Calculated properties

At the HSE06 on r2SCAN geometries level, an O atom (bonded to 1 Ga and 2 Zn; 3.83 Å from the defect) at interstitial H (charge -1; as a hydroxyl; nearest metals Zn at 2.4 Å, Zn at 2.4 Å, Ga at 2.7 Å, In at 3.0 Å and Zn at 3.4 Å) in a-InGaZnO4 (low density, 5.24 g/cc) (remark: such values missed their lab check; a learned potential made the glass; metals trap two of the electrons, and in HSE06 such forms are almost never as stable as charge +1; includes a lasting rearrangement of the glass) shows an oxygen-17 quadrupolar coupling C_Q of 5.03 MHz.